Calculations on yttrium oxycyanamide (P-3m1, no. 164) with r²SCAN, averaged at 300 K yield a ⟨m_h*⟩ of 3.11 m_0.
With r²SCAN+U+rVV10, averaged at 300 K, we obtain for RbVBr3 (P63/mmc) a ⟨m_h*⟩ of 6.53 m_0.
Calculations on CsBaSb (P63/mmc, no. 194) with r²SCAN, without spin-orbit coupling, averaged at 300 K yield a ⟨m_h*⟩ of 0.22 m_0.
With r²SCAN+rVV10, averaged at 300 K, we obtain for RbHg2AsBr2 (P-4m2, no. 115) a ⟨m_h*⟩ of 0.41 m_0.
With r²SCAN, averaged at 300 K, we obtain for Mg2CdP2 (P-3m1, no. 164) a ⟨m_h*⟩ of 0.58 m_0.
With r²SCAN, averaged at 300 K, we obtain for KSn2Br5 (I4/mcm, no. 140) a ⟨m_h*⟩ of 2.07 m_0.
With r²SCAN, averaged at 300 K, we obtain for K3TlF4 (Pm-3m, no. 221) a ⟨m_h*⟩ of 0.61 m_0.
Calculations on Rb2AuSb (Cmcm, no. 63) with r²SCAN+rVV10, averaged at 300 K yield a ⟨m_h*⟩ of 2.15 m_0.
Calculations on LiZn3SbSe2 (Imm2, no. 44) with a calculation of effective masses (r²SCAN on HSE06's structure, without spin-orbit coupling) yield a ⟨m_h*⟩ of 0.39 m_0, a conduction-band density of states effective mass of 0.11 m_0, a minimum directional electron effective mass of 0.11 m_0, an electron effective mass in the heaviest direction of 0.13 m_0, a CB to CB+1 separation ΔE at the CBM k-point of 1.66 eV and a m*_DOS,h of 1.37 m_0.
Calculations on Bi2CrS4Cl (C2/m, no. 12) with r²SCAN+rVV10, averaged at 300 K yield a ⟨m_h*⟩ of 1.24 m_0.
With r²SCAN, averaged at 300 K, we obtain for Cs3TlCl4 (Pm-3m, no. 221) a ⟨m_h*⟩ of 0.808 m_0.
With r²SCAN, averaged at 300 K, we obtain for PbHgBr4 (C2/m, no. 12) a ⟨m_h*⟩ of 1.37 m_0.
Calculations on Ga6P5SCl (Pmn21) with r²SCAN+D4, averaged at 300 K yield a ⟨m_h*⟩ of 0.36 m_0.
With a calculation of effective masses (r²SCAN on HSE06's structure, without spin-orbit coupling), we obtain for Pb4Al2O7 (P-3m1, no. 164) a ⟨m_h*⟩ of 1.16 m_0, a conduction-band density of states effective mass of 0.77 m_0, a minimum directional electron effective mass of 0.47 m_0, an electron effective mass in the heaviest direction of 0.53 m_0, a CB to CB+1 separation ΔE at the CBM k-point of 1.75 eV and a m*_DOS,h of 2.28 m_0.
With r²SCAN, averaged at 300 K, we obtain for Cu3TaTeSe3 (R3m, no. 160) a ⟨m_h*⟩ of 0.71 m_0.
Calculations on KCuZrS3 (Cmcm, no. 63) with PBE, averaged at 300 K yield a ⟨m_h*⟩ of 0.655 m_0.